Calculated properties

r²SCAN+rVV10 with HSE06 band edges gives Sb on Se's site in monoclinic As2Se3 (P21/c) (on the 4e site with 2 As neighbours at a mean 2.45 Å) (remark: such peaks were too low in GaN; this method missed its lab check on levels) a PL band maximum ħω_max for radiative capture of a VBM hole in charge state -1 of 0.88 eV.
HSE06 (partly with r²SCAN force constants) + T-matrix and Boltzmann transport predicts that Sc on In's site in zinc-blende InP (F-43m) (neutral, 1e20 defects/cm³, 300 K, relaxation-time approximation) (remark: the same calculation in r2SCAN missed its lab check) has a 50% accumulation frequency of the lattice thermal conductivity of 1.2 THz and a phonon MFP at 50% thermal conductivity accumulation of 420 nm.
HSE06 on r²SCAN geometries predicts that an O atom (neighbours In at 2.06 Å (which has 6 O), In at 2.12 Å (5 O), In at 2.13 Å (6 O); 3.21 Å from the defect) at an O vacancy (charge +1; the missing O was bonded to 3 In and 1 Ga; nearest metals In at 1.7 Å, Ga at 2.0 Å, In at 2.5 Å, In at 2.5 Å and Zn at 3.3 Å) in amorphous InGaZnO4 of low density (5.53 g/cm³) (remark: not checked against measurements; a learned potential made the glass; this form is never the stable one in HSE06) has a ¹⁷O isotropic hfcc of -38.8 MHz, a smallest-magnitude principal component of the oxygen-17 hyperfine interaction of -28.9 MHz, a ¹⁷O hyperfine principal value (intermediate in magnitude) of -29.1 MHz and a ¹⁷O HFC tensor principal value of greatest magnitude of -58.3 MHz.
r²SCAN gives interstitial Ni in wurtzite GaN (P63mc) (net spin 1 μB at charge +1 and 0 μB at charge 0) (remark: this method missed its lab check) a (1+/0) donor level above the valence band of 1.47 eV and a (1+/0) donor level below the conduction band of 0.89 eV.
r²SCAN+rVV10 gives a free-standing (111) film of 8 cation layers cut from monoclinic (P21/c) Hf0.5Zr0.5O2 (Hf and Zr in alternate planes, in-plane lattice relaxed, with areas as cut, bare) (remark: not checked against measurements) a cation layer 1 effective coordination number (layers numbered from the higher-vacuum-level side) of 5.6, a cation layer 2 effective coordination number (layers numbered from the higher-vacuum-level side) of 6.7, a cation layer 3 effective coordination number (layers numbered from the higher-vacuum-level side) of 6.7, a cation layer 4 effective coordination number (layers numbered from the higher-vacuum-level side) of 6.7, a cation layer 5 effective coordination number (layers numbered from the higher-vacuum-level side) of 6.7 and a cation layer 6 effective coordination number (layers numbered from the higher-vacuum-level side) of 6.7.
ωB97M-V/SMD//B3LYP-D4 gives the second transition state in the aqueous cleavage of the Ga-N bond of [Ga(OH)3-NH2]⁻ (a cluster model of GaN in an alkali) by HF (3 further explicit waters, etchant at 1 mol/L, a path on which the metal first binds the new group; at this point: Ga-N breaks) a Wiberg bond order (WBO) of the gallium–nitrogen bond to the leaving group of 0.09, an IAO net charge q(Ga) of the central atom of 1.35 e and a leaving N atom charge (IAO) of -0.84 e.
PBEsol on HSE06 geometries predicts that the point defect Cᵢ in Si (charge -1, spin 1/2, about Cs symmetry, nucleus: Si with 1 C at 1.81 Å and 3 Si at 2.32 to 2.44 Å, 2.71 Å from the atom with the most spin) (remark: the isotropic part lacks core polarization) has a ²⁹Si isotropic hf coupling (A_xx + A_yy + A_zz)/3 of -40.0 MHz and an anisotropic ²⁹Si hyperfine constant b (A∥ = a + 2b) of -0.41 MHz.
r²SCAN+rVV10//rev-vdW-DF2 gives an overlayer of CH₃C species on the ScSi(010) slab terminated by both Sc and Si atoms (bulk axes c < a < b) (A = 1.16 nm²) (remark: not checked against measurements) an E_f per adsorbate at 6.0 nm⁻² (average, referenced to CH₄(g) and H₂(g)) of 2.19 eV, an E_f per adsorbate at 6.9 nm⁻² (average, referenced to CH₄(g) and H₂(g)) of 2.23 eV, an E_f per adsorbate at 7.7 nm⁻² (average, referenced to CH₄(g) and H₂(g)) of 2.31 eV and an E_f per adsorbate at 8.6 nm⁻² (average, referenced to CH₄(g) and H₂(g)) of 2.40 eV.